Formula, System, Theory, Remark, Mean H-O ICOHP (added H bonded to 1 O) [eV], Mean H-O bond order ICOBI (added H bonded to 1 O)
"a rearranged form of bare monoclinic HfO2(001), after adsorbing 5.7 HCl per nm²", 1.05 nm² cell, r2SCAN+rVV10, "a rebuilt layer, which a real surface needn't reach; from a provisional projection", -9.01, 0.74
initially clean wurtzite ZnO(10-10) surface after adsorption of 6.0 H atoms per nm², 1.34 nm² cell, r2SCAN+rVV10, from a provisional projection, -9.23, 0.77
"initially bare α-quartz SiO2(0001), closed by siloxane bridges, after adsorbing 0.7 HBr per nm²", 1.44 nm² cell, r2SCAN+rVV10, "a rebuilt layer, which a real surface needn't reach; from a provisional projection", -9.63, 0.72
otherwise bare amorphous Al2O3 slab carrying 14.4 adsorbed HF per nm², 1.11 nm² cell, r2SCAN+rVV10, "a rebuilt layer, which a real surface needn't reach; from a provisional projection; one patch of a glass that a learned potential made; the slab may be too thin", -9.27, 0.74
initially clean rutile TiO2(110) with 2.6 adsorbed HCl molecules per nm², 1.15 nm² cell, r2SCAN+rVV10, from a provisional projection; sensitive to the slab's thickness, -9.20, 0.74
initially bare monoclinic ZrO2 (-111) surface at a HCl coverage of 1.5 nm⁻², 1.33 nm² cell, r2SCAN+rVV10, from a provisional projection, -9.29, 0.79
OH-terminated a-InGaZnO4 with 3.4 HCl/nm² adsorbed (rearranged structure), 1.16 nm² cell, r2SCAN+rVV10, "a rebuilt layer, which a real surface needn't reach; from a provisional projection; one patch of a glass that a learned potential made", -8.88, 0.70
rearranged clean β-Ga2O3(010) + 15.3 adsorbed HCl per nm², 1.37 nm² cell, r2SCAN+rVV10, "a rebuilt layer, which a real surface needn't reach; from a provisional projection", -8.63, 0.70